Simulation summary

When a surface Hf atom (bonded to 5 O, and to N of the adsorbate; 0.8 Å below the adsorbate-free surface's top heavy atom) beside intact adsorbed NH3 on bare monoclinic HfO2(001) (coverage 0.95 per nm²) is calculated with r²SCAN ΔSCF on r²SCAN+rVV10 geometries (remark: its lab check passed, but had no case like this; the surface is metastable, as it has a lower form; its calibration, in a metal, may not carry over; less sure for a transition metal in a compound), the Hf 4f7/2 binding energy (referenced to the vacuum level of the adsorbate-free surface, calibrated to one measured line) is 22.13 eV.
We ran r²SCAN ΔSCF on r²SCAN+rVV10 geometries on a Hf atom (bonded to 3 N and 5 C, and to O of the surface) of intact adsorbed HfCp(NMe2)3 on amorphous SiO2 surface with F at an areal density of 4.1 atoms/nm² (adsorbed at a surface density of 0.69 × 10¹⁴ per cm²) (remark: its lab check passed, but had no case like this; one small patch, and a learned potential made the glass; the surface is metastable, as it has a lower form; its calibration, in a metal, may not carry over; less sure for a transition metal in a compound) and found that its Hf 4f7/2 binding energy (referenced to the vacuum level of the adsorbate-free surface, calibrated to one measured line) is 21.64 eV.
When a Hf atom (in a molecule with no bond to the surface; bonded to 3 N and 5 C) of intact adsorbed HfCp(NMe2)3 on NH2/NH-terminated β-Si3N4(0001) with 6.0 NH2 nm⁻² and 6.0 NH nm⁻² (adsorbed at a surface density of 0.67 × 10¹⁴ per cm²) is calculated with HSE06 ΔSCF on r²SCAN+rVV10 geometries (remark: its lab check passed, but had no case like this; its calibration, in a metal, may not carry over; less sure for a transition metal in a compound), the Hf 4f7/2 binding energy (referenced to the vacuum level of the adsorbate-free surface, calibrated to one measured line) is 19.68 eV.
We ran HSE06 ΔSCF on r²SCAN+rVV10 geometries on a Hf atom (in C4H12HfN2; bonded to 2 N, and to 3 O of the surface) of the adsorbed product of the step O-H* + O-Hf(NMe2)3* → (O)2Hf(NMe2)2* + HNMe2 (earlier: Hf(NMe2)4 binds at O-H and loses NMe2 as HNMe2) on a-InGaZnO4 (6.9 OH/nm²) (adsorbed at a surface density of 0.86 × 10¹⁴ per cm²) (remark: its lab check passed, but had no case like this; one small patch, and a learned potential made the glass; the surface is metastable, as it has a lower form; its calibration, in a metal, may not carry over; the product may have lower forms; less sure for a transition metal in a compound) and found that its Hf 4f7/2 binding energy (referenced to the vacuum level of the adsorbate-free surface, calibrated to one measured line) is 20.11 eV.
We ran r²SCAN ΔSCF on r²SCAN+rVV10 geometries on a Hf atom (bonded to 4 Br, and to 2 O of the surface) of intact adsorbed HfBr4 on hydroxyl-covered monoclinic ZrO2(-111) with a bridging OH density of 4.5 × 10¹⁴ cm⁻² (adsorbed at a surface density of 0.75 × 10¹⁴ per cm²) (remark: its lab check passed, but had no case like this; its calibration, in a metal, may not carry over; a bond of the surface opens; less sure for a transition metal in a compound) and found that its Hf 4f7/2 binding energy (referenced to the vacuum level of the adsorbate-free surface, calibrated to one measured line) is 21.58 eV.
When a Hf atom (bonded to 4 Cl, and to 2 O of the surface) of intact adsorbed HfCl4 on bare wurtzite ZnO(10-10) (coverage 0.75 per nm²) is calculated with HSE06 ΔSCF on r²SCAN+rVV10 geometries (remark: its lab check passed, but had no case like this; its calibration, in a metal, may not carry over; less sure, as electrons probably drifted into a level that the hole pulls down; less sure for a transition metal in a compound), the Hf 4f7/2 binding energy (referenced to the vacuum level of the adsorbate-free surface, calibrated to one measured line) is 22.78 eV.
We ran r²SCAN ΔSCF on r²SCAN+rVV10 geometries on a Hf atom (in a molecule with no bond to the surface; bonded to 3 N and 5 C) of intact adsorbed HfCp(NMe2)3 on Si(100)(2×1) with 0.5 ML OH and 0.5 ML H paired on each dimer, with OH confined to one side of the row (adsorbed at a surface density of 0.85 × 10¹⁴ per cm²) (remark: its lab check passed, but had no case like this; the surface is metastable, as it has a lower form; its calibration, in a metal, may not carry over; less sure for a transition metal in a compound) and found that its Hf 4f7/2 binding energy (referenced to the vacuum level of the adsorbate-free surface, calibrated to one measured line) is 20.50 eV.